First-principles data

Calculations on gaseous TaF5(PMe3)⁺ (doublet, in loosely held pieces, cation of: pentafluoro(trimethylphosphine)tantalum) with ωB97X-D3(BJ) yield a minimum internuclear distance r<sub>min</sub>(Ta–F) of 1.841 angstrom and a Ta–P interatomic distance of 5.094 angstrom. Calculations on a free-standing (001) nanofilm (thickness 1.17 nm) of moly disilicide (space group I4/mmm, No. 139) (9 atomic layers, both faces Si-terminated and cut 1.29 Å above the next Mo layer, with 9.7 H atoms/nm² adsorbed in an ordered layer on the top face) with r2SCAN meta-GGA yield a relaxed d_1,2 (top layer = 1) of 1.332 angstrom, a relaxed d_2,3 (top layer = 1) of 1.250 angstrom and a relaxed d_3,4 (top layer = 1) of 1.321 angstrom. Calculations on the band of the skeletal bend at N bonded to two C and Hf (mixed with the skeletal bend at Hf bonded to three N and O; rock of CH3 bonded to C; 2 modes per cell) at the reacting site after the step O-H* + Hf(NEtMe)4 → O-Hf(NEtMe)3* + HNEtMe on Ge(100)-(2×1):H,OH (one of each per dimer, OH at the same end of every dimer in a row) (1.3 nm² cell) with DFT (PBEsol) (remark: not checked against measurements; the product may have lower forms) yield a per-cell infrared absorption intensity for light polarized normal to the surface of 3.6 km/mol. With transition-state theory on r2SCAN+rVV10, we obtain for the reaction O-H* + BCl3 → O-BCl2* + HCl on SiOCH, modeled as methylated amorphous SiO<sub>2</sub> with 2.8 Si-CH<sub>3</sub> and 1.4 OH per nm² (1.45 nm² cell, gas at 10 Pa) (remark: this method missed its lab check on sticking probabilities; one patch of a glass that a learned potential made; the slab may have a lower form) a log10 of the net rate per site in s⁻¹ at 150 °C, ignoring competing reactions of -1.0, a log10 of the net rate per site in s⁻¹ at 250 °C, ignoring competing reactions of -0.8, a log10 of the net rate per site in s⁻¹ at 350 °C, ignoring competing reactions of -0.6 and a log10 of the net rate per site in s⁻¹ at 450 °C, ignoring competing reactions of -0.5. With PBE0-D3(BJ)//ωB97X-D3(BJ), we obtain for fragmentation of a free CuH molecule into Cu⁺ + H⁻ by inelastic electron scattering (remark: not checked against measurements) a thermodynamic threshold (T = 0 K) of 9.96 eV. Calculations on tetrakis(dimethylamido)hafnium adsorbed on a full inhibitor layer of 1-hexyne (bound by BuCCH → C6H9* + ½ H2; 6.3 per nm²) on bare Ru(0001) surface (1.57 nm² cell) with transition-state theory on r2SCAN+rVV10 (remark: not checked against measurements; with estimated vibrations) yield a log10 of the molecular desorption rate constant in s⁻¹ at 150 °C of 12.8. Calculations on the gas-phase reaction TiCl4 + cyclo[CH2SiH2CH2SiH2] → Ti(CH2SiH2CH2SiH2Cl)Cl3 (second reactant: a molecular model of a carbosilane ring of two Si; surface modeled: a low-k organosilicate) with PW6B95-D3(BJ)//ωB97X-D3(BJ) (remark: not checked against measurements) yield an enthalpy change of the reaction at 298 K of -42.5 kJ mol⁻¹. With scalar-relativistic r2SCAN, we obtain for the S + Ti system (two neutral atoms in free space) (lowest electronic state found, head-on collision, by centre-of-mass energy) (remark: not checked against measurements) a distance of closest approach at 300 eV of 0.699 angstrom, a distance of closest approach at 1000 eV of 0.4567 angstrom and a distance of closest approach at 3000 eV of 0.2986 angstrom. Calculations on an N vacancy near the interface of Si3N4 on the polar faces of GaN (5.1 Å into the amorphous Si3N4 from interface 1, the Ga face, (0001), of GaN against Si3N4, at a site bonded to 3 Si) with HSE06 hybrid DFT (remark: one site in one model) yield a net spin magnetic moment in charge state -1 of 0.00 μB and a minimum Si–Si distance across the vacancy (q = -1) of 2.34 angstrom. Calculations on the reaction [C4H12NSi]* + Hf(NMe2)4 → NMe2* + [C4H12NSi]Hf(NMe2)3* (Hf(NMe2)4 = tetrakis(dimethylamido)hafnium) at a full inhibitor layer of bis(dimethylamino)dimethylsilane (bound by SiMe2(NMe2)2 → SiC4H12N* + C2H6N*; 1.3 per nm²) on clean C54-TiSi<sub>2</sub>(001) (1.57 nm² cell, gas at 10 Pa) with transition-state theory on optB88-vdW//r2SCAN+rVV10 (remark: not checked against measurements; from a constrained structure, not a true saddle; other bonds change too; the final products' energy is unknown; the slab has a lower form; with estimated vibrations) yield a log10 of the net rate per site in s⁻¹ at 150 °C, ignoring competing reactions of -40.8, a log10 of the net rate per site in s⁻¹ at 250 °C, ignoring competing reactions of -34.4 and a log10 of the net rate per site in s⁻¹ at 350 °C, ignoring competing reactions of -30.0. Calculations on a surface Cu atom (bonded to 9 Cu, and to Cl and Mo of the adsorbate; 0.1 Å above the adsorbate-free surface's top heavy atom) beside intact adsorbed MoO2Cl2 on pristine Cu(111) (coverage 1.14 per nm²) with r2SCAN on r2SCAN+rVV10 geometries (remark: partly dissociated, with a bond stretched by over 18%; at best metastable, as a reacted form is lower) yield a ground-state QTAIM charge of Cu of 0.09 e and a final-state Bader charge of Cu, including the core-hole charge of 0.59 e. With r2SCAN meta-GGA, we obtain for GaAs (F-43m) with Zn on 3.12% of the Ga sites (6.9×10²⁰ cm⁻³) (periodic array of neutral dopants, at the undoped r2SCAN lattice, no spin-orbit coupling) (remark: not checked against measurements) a distance of E<sub>F</sub> below the VB edge of 0.218 eV and an E<sub>C</sub> − E<sub>F</sub> of 1.131 eV. With r2SCAN-D4//ωB97X-D3(BJ), we obtain for the gas-phase abstraction reaction of SiH<sub>2</sub>I<sub>2</sub> with CH<sub>3</sub> to give SiHI<sub>2</sub> and CH<sub>4</sub> (remark: the same calculation in ωB97M-V missed its lab check on activation energies) an enthalpy of the doublet transition state relative to the separated reactants at 298 K of 5.4 kJ mol⁻¹. Calculations on an O atom (bonded to 3 Hf at 2.04 to 2.11 Å; 2.5 Å from the defect's centre; 4.0 Å into the monoclinic HfO2(010) from the electrode's outer plane) at F on O's site (1.6 Å into the monoclinic HfO2(010) from the electrode's outer plane) in a stack of TiN(001)/m-HfO<sub>2</sub>(010)/TiN(001) (+7.5 O/nm²) with LAK ΔSCF on r2SCAN geometries (remark: atoms' shifts narrowly missed their lab check; one small model of the interface; the shift's zero is unsure by a few tenths of an eV) yield an O 1s core-level shift relative to the mean binding energy 3 to 5.5 Å from the metal in defect-free monoclinic HfO<sub>2</sub>(010) of 0.09 eV. Calculations on CCHCHCCHC* dissociation into CHCCHCHC* and C* on Rh(111) with 3.0 preadsorbed I atoms per nm² (1.01 nm² cell) with rev-vdW-DF2 (remark: not checked against measurements) yield a surface reaction energy ΔE, each adsorbate in its own cell of 0.00 eV. Calculations on the perovskite modification of GdScO<sub>3</sub> ((001) film at +3% biaxial strain, space group Cc, pseudocubic axes a ≤ b) with DFT (PBEsol) (remark: not checked against measurements) yield a length of lattice vector a of 4.057 angstrom, a lattice constant b of 4.057 angstrom, a cell parameter along the c axis of 3.937 angstrom, a cell volume per formula unit of 64.76 Å^3, an average bond angle at the anions bridging octahedra of 142.4 degrees and a greatest deviation of any interaxial angle from 90° of 1.7 degrees. With r2SCAN-D4//ωB97X-D3(BJ), we obtain for the gas-phase ligand exchange Ir(acac)(CO)2 + Si2H6 → IrH(CO)2 + CH3C(O)CHC(CH3)OSiH2SiH3 (acac: acetylacetonate) (remark: not checked against measurements) an enthalpy of the singlet transition state for step 1 of 2 relative to the separated reactants at 298 K of 63.8 kJ mol⁻¹. Calculations on a Zn atom (bonded to 4 O at 1.91 to 2.04 Å) in amorphous Ga-Zn-O with Ga:Zn = 1:5 (defect-free, quenched sample 1) with HSE06 on r2SCAN geometries (remark: such values missed their lab check; a learned potential made the glass) yield a ⁶⁷Zn NMR quadrupolar coupling parameter C_Q of 18.7 MHz. Calculations on wurtzite-structure AlN containing 16.7 at.% calcium and 16.7 at.% silicon relative to total cations ((0001) film at +3% biaxial strain, one quasi-random Al32Ca8Si8N48 cell, single domain) with DFT-LDA (remark: the same calculation in r2SCAN+rVV10 missed its lab check) yield a d<sub>33</sub>,f along the film normal of 8.30 pm/V. Calculations on Rh interstitial in a-TaC (relaxed from the largest voids, mean over sites) with RPBE on r2SCAN geometries (remark: not checked against measurements; a learned potential made the glass; the glass settled further at some sites) yield a solution energy relative to bulk Rh of -0.91 eV. Calculations on the etch step HF(g) → F (on 1 Al) + H (on 1 O) (HF splitting its H-F bond, starting over Al and O) on amorphous Al<sub>2</sub>O<sub>3</sub> surface with an OH density of 7.2 nm⁻² (1.11 nm² cell) with r2SCAN+rVV10 (remark: not checked against measurements; no saddle was found; one patch of a glass that a learned potential made; the barrier from the intact adsorbed state is unknown; the surface is metastable, as it has a lower form) yield a reaction barrier with respect to the path's starting point of 0.00 eV. With DFT (PBEsol), we obtain for Zr-doped wurtzite GaN with Zr on 6.25% of cation sites and charge-compensating vacancies on 2.08% of cation sites (stress-free, one quasi-random Ga44Zr3N48 cell, single domain) (remark: not checked against measurements) an elastic stiffness coefficient c11 (Voigt notation) of 310 GPa, an elastic stiffness coefficient c12 (Voigt notation) of 126 GPa, an elastic stiffness coefficient c13 (Voigt notation) of 95 GPa, an elastic stiffness coefficient c33 (Voigt notation) of 328 GPa and an elastic stiffness coefficient c44 (Voigt notation) of 81 GPa. Calculations on an adlayer of NH on Al-terminated RuAl(100) (1.07 nm² cell) with optB88-vdW//rev-vdW-DF2 (remark: not checked against measurements) yield a mean formation energy per adsorbate at 0.9 per nm², against NH<sub>3</sub>(g) and H<sub>2</sub>(g) of -0.34 eV, a mean formation energy per adsorbate at 3.7 per nm², against NH<sub>3</sub>(g) and H<sub>2</sub>(g) of -0.53 eV, a mean formation energy per adsorbate at 5.6 per nm², against NH<sub>3</sub>(g) and H<sub>2</sub>(g) of -0.55 eV, a mean formation energy per adsorbate at 7.4 per nm², against NH<sub>3</sub>(g) and H<sub>2</sub>(g) of -0.50 eV, a mean formation energy per adsorbate at 9.3 per nm², against NH<sub>3</sub>(g) and H<sub>2</sub>(g) of -0.48 eV and a mean formation energy per adsorbate at 11.2 per nm², against NH<sub>3</sub>(g) and H<sub>2</sub>(g) of -0.49 eV. With r2SCAN+rVV10, we obtain for wurtzite-structure Al<sub>0.75</sub>Sc<sub>0.25</sub>N containing 8.33 at.% calcium and 8.33 at.% zirconium relative to total cations (stress-free, one quasi-random Al28Sc12Zr4Ca4N48 cell) an effective coordination number of Ca of 4.0, an average bond length of Ca of 2.274 angstrom, an effective coordination number of N of 3.6 and an average bond length of N of 1.962 angstrom.